Computed values

formula, system, functional, remark, migration volume (positive if pressure raises the barrier) [Å³], slope of the migration barrier with tensile biaxial strain in the (111) plane (minimum over orientations) [meV/%], slope of the migration barrier with tensile biaxial strain in the (111) plane (maximum over orientations) [meV/%], slope of the migration barrier with tensile strain under uniaxial stress along [100] (minimum over orientations) [meV/%], slope of the migration barrier with tensile strain under uniaxial stress along [100] (maximum over orientations) [meV/%]
silver, "Vac_Ag-mediated Co_Ag diffusion, path: the lowest for long-range travel", DFT (PBEsol), a rival form or path lies close; this method missed its lab check, 3.6, -39, -21, -56, 22